1. triclinic C$_{22}$H$_{24}$O$_{16}$Pr$_2$ (P-1, no. 2): r2SCAN+rVV10 conduction-band effective mass 12.00 m_0
2. orthorhombic YRbCs$_2$Cl$_6$ (Pmmn, no. 59): r2SCAN+rVV10 hull distance 32 meV atom⁻¹, atomization energy per atom 3.98 eV atom⁻¹, density ρ 2.93 g/cm³
3. monoclinic WScN$_3$ (P2$_1$/m, no. 11): r²SCAN hull distance 28 meV atom⁻¹, atomization energy per atom 6.40 eV atom⁻¹, density ρ 6.65 g/cm³, SOC-corrected formation energy -1.115 eV atom⁻¹
4. orthorhombic ordered CaSe$_{0.8}$S$_{0.2}$ (Immm, no. 71): r2SCAN+rVV10 K/μ 1.44, v$_l$ 5.44 km s⁻¹, transverse elastic wave velocity v$_t$ 3.26 km s⁻¹, Debye-averaged speed of sound 3.61 km s⁻¹, Θ$_D$ 367 K, minimum lattice thermal conductivity 0.77 W/mK